r²SCAN+SOC predicts that Nb substituting for Hf in ScHf2Co4Si4 [C2/m] (1 in 6) (remark: doubtful: it includes the strain energy of another functional's geometry) has a substitution energy of 0.49 eV.
r²SCAN+rVV10 gives Mn substituting for Fe in LiFeAl2O6 [C2/m] (1 in 5) (remark: not the ground state) a substitution energy of -0.97 eV.
r²SCAN+SOC gives Sc substituting for Al in Pt3Al [P4/mbm] (1 in 8) (remark: doubtful: it includes the strain energy of another functional's geometry) a substitution energy of -1.19 eV.
r²SCAN+SOC gives As substituting for Sn in Ti5Sn3 [P63/mcm] (1 in 12) (remark: doubtful: it includes the strain energy of another functional's geometry) a substitution energy of -1.35 eV.
LDA predicts that Zn substituting for Ga (site 3 of 6) in Ga6PAs5 [Pm] (1 in 12) (remark: doubtful: it includes the strain energy of another functional's geometry) has a substitution energy of 0.74 eV.
PBEsol predicts that Mg replacing Hf (4-fold site) in Hf3Si2 [P4/mbm] (1 in 24) has a substitution energy of 1.19 eV.
r²SCAN-L predicts that Ga substituting for Si in CdSiP2 [I-42d] (1 in 8) has a substitution energy of 0.63 eV.
PET-OMAD-S (machine-learned potential) predicts that Pb replacing Zr (17-fold site) in Zr5Ga3O [P6_3/mcm] (1 in 20) has a substitution energy of 2.18 eV.